Computed values

With DD-RSH-CAM, we obtain for the point defect Ni_Sn in terbium copper tin sulfide Tb₃CuSnS₇ in P6₃, no. 173 (remark: 4f levels left out) a (4-/2-) charge transition level above the VBM of 2.71 eV and a (4-/2-) charge transition level below the CBM of 0.25 eV.
Calculations on a (110) slab of orthorhombic silicon disulfide (outermost layer S, subsurface S and 2 Si, from the bulk band edges) with r²SCAN+rVV10 yield an ionisation energy of 6.41 eV.
With HSE06 hybrid DFT, we obtain for the point defect Ho_Sr in strontianite (strontium carbonate) (remark: 4f levels left out) a (-/+) charge transition level above the VBM of 4.58 eV and a (-/+) charge transition level below the CBM of 1.87 eV.
Calculations on the point defect C_O in Cd₂B₂O₅ (cadmium pyroborate) in P-1, no. 2 (site multiplicity 2, Wyckoff letter i, coordinates 0.27, 0.7, 0.06) with HSE06 hybrid DFT yield a (2-/-) charge transition level above the VBM of 4.00 eV and a (2-/-) charge transition level below the CBM of 0.36 eV.
Calculations on Cu vacancy in LiCuO in I4/mmm (in the growth that favours it most) with r²SCAN with HSE06 band edges (remark: further charges may be stable) yield an energy of formation for net charge 0 with the electron chemical potential at the VBM of 1.63 eV and an energy of formation for net charge -1 with the electron chemical potential at the VBM of 2.00 eV.
With r²SCAN+rVV10 with HSE06 band edges, we obtain for N vacancy in h-BN in P63/mmc (in the growth that favours it most) a formation energy with the Fermi level at midgap of 4.82 eV.
Calculations on the neutral point defect V_In in intermetallic Li₂Y₅In₉ in P4/nmm, no. 129 (Wyckoff 2c, x = 0.25, y = 0.25, z = 0.88, indium-rich) with r2SCAN meta-GGA yield a defect formation energy without geometry optimisation of 1.32 eV.
Calculations on a (001) slab of europium aluminum arsenide Eu₃Al₂As₄ in C2/c, no. 15 (outermost layer Eu, subsurface Al and, on the other side, outermost layer Al, subsurface As) with r²SCAN+rVV10 yield an averaged surface energy E_surf of 0.83 J/m2 and a mean surface stress (fxx + fyy)/2 (tension positive) of 0.7 N/m.
Calculations on Ti on W's site in Ti3W(PO4)6 in R3 with r²SCAN with HSE06 band edges yield an unpaired-electron count n_unp at a net charge of -1 of 1 and an unpaired-electron count n_unp at a net charge of -2 of 0.00.
With r²SCAN with HSE06 band edges, we obtain for the point defect V_Hg in mercury lead phosphide HgPbP₁₄ in Pnma, no. 62 (remark: further charges may be stable) a (2-/0) charge transition level above the VBM of 0.93 eV and a (2-/0) charge transition level below the CBM of 1.11 eV.
With r2SCAN meta-GGA, we obtain for a (20-1) slab of cobalt silicide Co₃Si₄ in C2/m, no. 12 (outermost layer Si, subsurface Si and Co) a work function of 4.73 eV.
Calculations on the point defect Li_Cd in stannite Ag₂CdSnS₄ (at the defect's most favorable μ limit) with r²SCAN+rVV10 with HSE06 band edges yield an energy of formation for net charge 0 with the electron chemical potential at the VBM of 0.90 eV and an energy of formation for net charge -1 with the electron chemical potential at the VBM of 0.99 eV.
Calculations on the point defect Sb_Te in BaTe₂ (barium ditelluride) in I4/mcm, no. 140 with r²SCAN+rVV10 with HSE06 band edges yield a (-/0) charge transition level above the VBM of 0.21 eV and a (-/0) charge transition level below the CBM of 0.91 eV.
With r²SCAN+rVV10, we obtain for intermetallic BaSr₂Zn₂Ga₂ in R-3m, no. 166 an E_f of -0.36 eV per atom.
Calculations on a (001) slab of KGdGeS₄ in P2₁, no. 4 (outermost layer K, subsurface S) with r²SCAN+rVV10 yield a direction-averaged surface stress (tensile positive) of 0.1 N/m.
Calculations on the (110) surface of Ca2Ti3O8 in C2/m (ending in O over O and CaTi, from the bulk band edges) with HSE06 hybrid DFT yield an electron affinity χ of 2.73 eV.